Calculated properties

| Compound | Case | Theory | Remark | (-1/-2) charge transition level above the a-HfSiO4 VBM [eV] | Trap level (-1/-2) below E_C of a-HfSiO4 [eV] |
|---|---|---|---|---|---|
| interstitial O near the interface of HfSiO4 on Si(001) | 0.8 Å into the Si from interface 2, the lower (001) face of Si against HfSiO4, bonded to 2 Si at charge 0, bonded to 1 Hf + 1 Si at charge -2 | HSE06 | one site in one model; one charge is only metastable; includes a wider rearrangement of the stack; the defect moves or rebonds away from this site; its depth differs with its charge; this method missed its lab check | 3.29 | 2.61 |